Simulation summary

Crystal & Symmetry & System & Method & Result \\
\hline
Ni3Cu3Sn2 & Amm2, no. 38 & +2.4% (001) biaxial strain & DFT-PBE & density of electronic states g(E) within roughly 0.2 eV on either side of the Fermi level 0.540 states/eV per atom \\
BN & P-6m2 & -3% uniaxial strain along [11-20] & GFN1-xTB (tight binding) & total energy per atom referenced to zero strain 21.03 meV per atom; longitudinal stress in uniaxial tension (+) or compression (−) -24.61 GPa \\